Calculated properties

At the TM level, Ca₂LaAlN in P4/mmm, tetragonal shows a DOS near E_F (about ±0.4 eV) of 0.805 states/eV per atom.
According to HSE, V2W in I4/mmm has a DOS near E_F (about ±0.4 eV) of 0.981 states/eV per atom.
At the HISS level, Ti₃Ta₂Al₂C₃ in R3m, rhombohedral shows a DOS near E_F (about ±0.4 eV) of 0.240 states/eV per atom.
According to LDA, Sn₃Si₄ in C2/m, monoclinic has a DOS near E_F (about ±0.4 eV) of 0.050 states/eV per atom.
According to optB86b-vdW, Se_S (3-fold site) in Bi₃S₄ in R3̄m, rhombohedral (1 out of 16) has a DOS near E_F (about ±0.4 eV) of 0.333 states/eV per atom.
According to GGA-PBEsol, Ti substituting for Fe (next to 4 Fe and 4 Si) in Fe3Si in Fm-3m (1 in 24) has a DOS near E_F (about ±0.4 eV) of 0.823 states/eV per atom, a spin polarisation in the vicinity of the Fermi level of 15.03 %, a total magnetic moment per cell of 35.7 Bohr magnetons and a maximum atom-resolved spin moment of 2.502 Bohr magnetons.
At the GGA-PBEsol level, Ag substituting for Pt in Mg4Pt2PdAu in R-3m (1 in 8) shows a DOS near E_F (about ±0.4 eV) of 0.332 states/eV per atom.
According to BEEF-vdW, Rb_Ba (5-fold site) in Ba₅Al₆ in P6̄m2, hexagonal (1 out of 15) has a DOS near E_F (about ±0.4 eV) of 0.655 states/eV per atom.
According to WC, Re substituting for Ti in anti-CdI2-type Ti2O in P-3m1 (1 in 18) has a DOS near E_F (about ±0.4 eV) of 0.486 states/eV per atom.
According to HISS, Mg₃Pt₁₂Ge in P4/mmm, tetragonal has a DOS near E_F (about ±0.4 eV) of 0.523 states/eV per atom.
According to GGA-PBEsol, Zn_Al (4-fold site) in Sr₂Pt₄CuAl₃ in P4̄m2, tetragonal (1 out of 12) has a DOS near E_F (about ±0.4 eV) of 0.441 states/eV per atom.
At the r²SCAN level, Se_P (next to 3 Pd) in La₂PtPdP₂ in P6̄m2, hexagonal (1 out of 8) shows a DOS near E_F (about ±0.4 eV) of 0.431 states/eV per atom.